Simulation summary

[GGA-PBE] trigonal NiPd5 (space group P-3m1, #164): net magnetic moment = 0.39 μB per atom
[GGA-PBEsol] (101)-oriented tetragonal Co2CaAs2 surface (space group I4/mmm, #139), 11.0 Å slab: net magnetic moment = 0.06 μB per atom
[LAK] MgFeClI2Br, sheet: net magnetic moment = 0.67 μB per atom
[DFT-LDA] trigonal Pt3VSe8 (space group P-3m1, #164): net magnetic moment = 0.13 μB per atom
[r2SCAN meta-GGA] (110)-oriented orthorhombic NiFe2 surface (space group Cmme, #67), 5.8 Å slab: net magnetic moment = 2.16 μB per atom
[GGA-PBEsol] costibite CoSbS (space group Pmn21), (100) surface, 5.4 Å film: net magnetic moment = 0.12 μB per atom
[GGA-PBE] (100)-oriented tetragonal TlNiFeS2 surface (space group I-4m2, #119), 5.5 Å slab (remark: not the ground state): net magnetic moment = 0.06 μB per atom
[GGA-PBE] (010)-oriented orthorhombic PtCoFe2 surface (space group Immm, #71), 8.5 Å slab: net magnetic moment = 1.99 μB per atom
[PW91] (010)-oriented monoclinic VHfO4 surface (space group Pc, #7), 9.9 Å slab: net magnetic moment = 0.17 μB per atom
[AM05] VHf2NbO8 (space group I-4): net magnetic moment = 0.17 μB per atom
[GGA-PBE] (10-10)-oriented NiAs-type CrSe surface, 6.5 Å slab (remark: not the ground state): net magnetic moment = 1.99 μB per atom
[GGA-PBEsol] (100)-oriented orthorhombic RuCaO3 surface (space group Pnma, #62), 11.1 Å slab: net magnetic moment = 0.30 μB per atom